Compound, Symmetry, Case, Functional, Remark, Result
MgFeF₄, C2/c, "(0 0 1) facet, 7.1 Å film", r2SCAN, -, VBM depth below vacuum 4.85 eV
MgZnSe₂, Cmmm, -, r2SCAN, -, hole effective mass m_h* harmonically averaged over directions 0.671 m₀
W3Mo3Ni2, P4mm, "neutral W-on-Ni antisite (next to 4 Mo and 8 W), 32-atom cell", PBEsol, -, DOS within ~0.4 eV of E_F 0.851 states/eV per atom
MgZn3SeTe3, Cm, "(010) surface, 8.5 Å film", HSE06, -, VBM depth below vacuum 6.05 eV
SrMoF6, I4/m, "(110) surface, 4.3 Å film", r2SCAN, -, highest spin moment of any atom 1.717 μ_B
MgCd4Zn3S8, Pm, "In substituting for Cd (site 3 of 4), 1 in 8", r2SCAN, -, calculated largest energy gap near the Fermi level 1.556 eV; calculated electronic gap between occupied and empty levels 0.000 eV
CuTaVO₆, P1, -, PBEsol, "not the ground state; doubtful: the cells may differ in a second way, such as a distortion that only some of them made, so their differences needn't come from the stated change", atomic volume 11.5 Å³ per atom
LuAlF₆, Fm3̄m, -, SevenNet-0 (machine-learned potential), -, atomic volume 15.4 Å³ per atom